First-principles data

According to rev-vdW-DF2//r2SCAN+rVV10, tricarbonyl(trimethylenemethane)ruthenium adsorbed on a full inhibitor layer of pyridine (bound by pyridine → C5H4N* + H*; 3.8 per nm²) on pristine C54-TiSi2(001) (supercell area of 1.57 nm²) (remark: not checked against measurements; the slab has a lower form) has a molecular adsorption energy (negative if bound) of -0.58 eV.
According to optB88-vdW//r2SCAN+rVV10, HfCl4 adsorbed on a full inhibitor layer of acetic acid (bound by AcOH + OH* → C2H3O2* + H2O; 4.1 per nm²), less one molecule per cell, on amorphous MoO3 with 4.1 × 10¹⁴ OH/cm² (model of Mo native oxide) (supercell area of 1.46 nm²) (remark: not checked against measurements; a better pose may have been missed; a structure isn't fully relaxed; one patch of a glass that a learned potential made; the reference layer relaxed to a lower form) has a molecular adsorption energy (negative if bound) of -1.07 eV.
At the rev-vdW-DF2//r2SCAN+rVV10 level, tricarbonyl(trimethylenemethane)ruthenium adsorbed on a full inhibitor layer of benzotriazole (bound by benzotriazole → C6H4N3* + ½ H2; 5.0 per nm²), less one molecule per cell, on bare TiN(100) (1.78 nm² cell) (remark: not checked against measurements) shows a molecular adsorption energy (negative if bound) of -0.37 eV.
At the RPBE//r2SCAN+rVV10 level, 1-octanethiol adsorbed on clean Cu(111) surface (supercell area of 1.48 nm²) (remark: not checked against measurements) shows a molecular adsorption energy (negative if bound) of 0.54 eV.
At the optB88-vdW//r2SCAN+rVV10 level, (dimethylamino)trimethylsilane adsorbed on OH-terminated a-WO3 (4.1 OH/nm²) as a model for tungsten native oxide (supercell area of 1.46 nm²) (remark: not checked against measurements; one patch of a glass that a learned potential made) shows a molecular adsorption energy (negative if bound) of -1.01 eV.
At the ωB97M-V//r2SCAN+rVV10 level, tricarbonyl(trimethylenemethane)ruthenium adsorbed on a full inhibitor layer of trimethoxy(propyl)silane (bound by Si(nPr)(OMe)3 + H* → SiC5H13O2* + CH4O; 2.0 per nm²) on a-TiO2 with a surface OH coverage of 4.1 per nm² (supercell area of 1.46 nm²) (remark: not checked against measurements; one patch of a glass that a learned potential made) shows a molecular adsorption energy (negative if bound) of -0.72 eV.
According to rev-vdW-DF2//r2SCAN+rVV10, HfCl4 adsorbed on a full inhibitor layer of methanethiol (bound by MeSH → CH3S* + ½ H2; 8.1 per nm²), less one molecule per cell, on clean W(110) surface (supercell area of 1.48 nm²) (remark: not checked against measurements; the reference layer relaxed to a lower form) has a molecular adsorption energy (negative if bound) of -0.36 eV.
According to HSE06-D3(BJ)//r2SCAN+rVV10, H2O adsorbed on a full inhibitor layer of hexafluoroacetylacetone (enol) (bound by Hhfac + NH2* → C5HO2F6* + NH3; 1.7 per nm²) on a-Si3N4 surface bearing 4.3 NH2 groups and 4.3 NH groups per nm² (supercell area of 1.16 nm²) (remark: r2SCAN+rVV10 missed its lab check on layers' densities and losses; one patch of a glass that a learned potential made; the slab has a lower form) has a molecular adsorption energy (negative if bound) of -0.29 eV.